DFT results

1. CoFe3Al2O8 (C2221): r²SCAN+U largest local moment 3.99 μ_B, magnetisation μ0M 0.24 T, energy of the lowest non-ferromagnetic order relative to the ferromagnetic state -61 meV per magnetic atom
2. wolframite InTaO4 (P2/c): an optimally tuned hybrid (PBE-based) SR exact-exchange weight from optimal tuning 23.9 %, spread of the WF selected for tuning 1.05 Å²